Simulation summary

LuThB4 (P6/mmm) was studied in PBEsol, where its mass density equals 10.40 g cm⁻³ and its Fermi-level density of states equals 0.26 per eV per atom.
Within r2SCAN+rVV10, TlSbPo2 (R-3m) is found to have a calculated electronic band gap of 0.00 eV.
Within r2SCAN+rVV10, ScCuP2 (P4/nmm) is found to have a formation energy per atom of -0.91 eV/atom.
Within r2SCAN+rVV10, KLiBr2 (R-3m) is found to have a net magnetic moment μ of 0.00 μB/atom.